Calculations on tetragonal ordered In0.6Al0.4As0.2Sb0.8 (I-4m2) with DFT-PBEsol yield an isotropic shear modulus μ (Hill approximation) of 23.82 GPa, an isotropic Young's modulus in the Voigt–Reuss–Hill (VRH) scheme of 61.47 GPa, an elastic stiffness c11 of 85.60 GPa, an elastic stiffness c12 of 25.47 GPa, an elastic stiffness c13 of 37.94 GPa and an elastic stiffness c33 of 66.75 GPa.
With HSE06+D3, we obtain for a sheet of PdSnS4 (P2/m) (2 layers) an EA of 5.26 eV.
Calculations on a neutral Mg vacancy in tetragonal BaMg4Ge3 (P4/mmm) (32-atom supercell, referenced to the pure elements) with BEEF-vdW (remark: doubtful: it includes the strain energy of another functional's geometry) yield an E_form of 1.03 eV.
With DFT-PBEsol, we obtain for a neutral Co-on-Fe antisite (site 3 of 3) in Fe3Co (I4/mmm) (32-atom cell, Fe-rich) an E_form of -0.10 eV.
Calculations on the (100) surface of NiFe (P4/nmm) (7.3 Å film) with DFT-PBEsol yield a workfunction of 4.35 eV.
With SevenNet-0 (machine-learned potential), we obtain for a neutral Ti vacancy (3-fold site) in Ti4SnN2O (P-6m2) (32-atom cell, from the pure elements) an E_form of 2.36 eV.
Calculations on cubic ordered AgTa0.25Nb0.75O3 (Im-3m) with DFT-PBEsol yield a mh* (harmonic average over directions) of 1.637 m_e, an isotropic shear modulus μ (Hill approximation) of 84.93 GPa, an isotropic Young's modulus in the Voigt–Reuss–Hill (VRH) scheme of 224.8 GPa, a highest Γ-point phonon frequency of the simulation cell of 903.5 cm⁻¹, an isotropic Poisson ratio (VRH) of 0.323 and a polycrystalline longitudinal sound velocity of 6.679 km/s.
With DFT-HSE06, we obtain for the (001) surface plane of monoclinic LiVSi2O6 (C2/c) (film thickness 9.9 Å) (remark: doubtful: it includes the strain energy of another functional's geometry) an E_surf of 1.30 J/m^2.
With DFT (LDA), we obtain for the (110) surface plane of tetragonal MgGeN2 (I-42d) (film thickness 10.0 Å) an ionization energy of 5.50 eV.
Calculations on the (110) surface of Mg5Hf3 (P4/mmm) (8.8 Å film) with DFT-PBEsol yield a workfunction of 3.73 eV.
Calculations on a Ru substitutional on Hf in tetragonal perovskite SrHfO3 (substitution level 1/6) with DFT-r2SCAN (remark: doubtful) yield a substitutional energy of 8.25 eV.
With DFT-r2SCAN, we obtain for CsIBr (Cm) a Debye temperature from elastic constants of 66.57 K.